DFT results

| Compound | Case | Theory | Remark | Ionisation energy (mean of both faces) [eV] | Electron affinity (mean of both faces) [eV] | Computed band gap (counting any surface states) [eV] |
|---|---|---|---|---|---|---|
| freestanding (100)-oriented nonpolar Pbcn HfO₂ thin film with a thickness of 6 cation layers | hkl in the 4.9 × 5.7 × 5.2 Å cell setting, 2 H₂O/30 Å² adsorbed on each face | one-shot HSE06 on r2SCAN+rVV10 orbitals and geometries | not checked against measurements; sensitive to the arrangement of H; the k-mesh can miss a band edge | 8.32 | 1.55 | 6.8 |
| free-standing (100) slab of antipolar orthorhombic (Pbca) ZrO₂ with 6 cation layers | indexing cell: 10.1 × 5.3 × 5.1 Å, adsorbates: none | HSE06 on r2SCAN+rVV10 geometries | not checked against measurements; the k-mesh can miss a band edge | 8.11 | 2.95 | 5.2 |